NbAs (I4₁md, No. 109), freestanding (100) thin film (t = 0.69 nm), 4-atomic-layer slab, ordered H adsorption on the top side at a coverage of 2.4 × 10¹⁴ atoms/cm², conduction along [001] at 300 K by r2SCAN meta-GGA (remark: not checked against measurements; a slightly lower magnetic state may exist) → ballistic conductance per width (Fermi level shifted by -0.2 eV) 0.875 G₀/nm, ballistic conductance per width (Fermi level shifted by -0.1 eV) 1.57 G₀/nm, ballistic conductance per width (Fermi level shifted by +0.1 eV) 2.36 G₀/nm, ballistic conductance per width (Fermi level shifted by +0.2 eV) 2.06 G₀/nm
Si–C bond-breaking reaction of SiF₃-CH(SiH₃)₂ (a cluster modeling SiC or SiCO) with HF₂⁻ in water, 3 extra explicit H2O, [etchant] = 1 M, associative pathway by LC-ωPBE-D3(BJ)/SMD//B3LYP-D4 (remark: this method missed its lab check; the change with temperature is unreliable) → log10 of the Eyring rate per bond in s⁻¹ (80 °C, 1 mol/L of etchant) -4.6
the gas-phase reaction Li(allyl) → Li + allyl by PBE0-D3(BJ) → shortest Li-C distance to the leaving ligand in the reactant 2.020 Å, longest Li-C distance to the leaving ligand in the reactant 2.067 Å, total Wiberg-Mayer bond order to the leaving ligand 0.29, Bader charge on the leaving ligand in the reactant -0.88 e, electronic dissociation energy to unrelaxed fragments 223 kJ/mol
Cl-terminated Si(100)-(2×1), one Cl per dimer atom, after substituting F for 6.8 Cl per nm², in-plane supercell area: 1.18 nm2 by HSE06//r²SCAN+rVV10 (remark: r2SCAN+rVV10 missed its lab check on level shifts) → shift of the vacuum level from the unmodified surface (against the potential deep in the slab) 0.57 eV